When a Ga atom (bonded to 4 O at 1.82 to 1.88 Å) in Ga₂O₃ in the amorphous state (non-defective cell, melt-quench realization 7) is calculated with LAK on r2SCAN geometries (remark: such values missed their lab check; a learned potential made the glass), the quadrupole coupling C_Q of ⁷¹Ga is 30.4 MHz.

When a Ga atom (bonded to 5 O; to 4 O without the defect; 3.65 Å from the defect) at interstitial H (charge -1; as H on metal; nearest metals Ga at 1.5 Å, Zn at 2.0 Å, Ga at 3.0 Å, Ga at 3.3 Å and Ga at 3.3 Å) in amorphous oxide of Ga and Zn in the atomic ratio 5:1 is calculated with DFT-r2SCAN (remark: such values missed their lab check; a learned potential made the glass; usually not the lowest form at this charge; includes a lasting rearrangement of the glass), the quadrupole coupling C_Q of ⁷¹Ga is 25.7 MHz and the field-gradient asymmetry η is 0.23.